Simulation summary

Q: What does GGA-PBEsol give for cubic Zn4SO7 (space group F-43m, cubic)?
A: The DOS within ~0.4 eV of E_F is 0.141 states/eV per atom.

Q: What does HSE06 give for monoclinic Ge2Bi2Te5 (space group Cm, monoclinic)?
A: The computed E_g (direct) is 0.540 eV.

Task: estimate the GGA-PBEsol result for hexagonal AuKO (space group P63/mmc, hexagonal).
Answer: formation energy -0.4 eV atom⁻¹

Q: What does vdW-DF-C09 give for tetragonal CuHgAs (space group P4/nmm, tetragonal)?
A: The volume is 18 A^3/atom.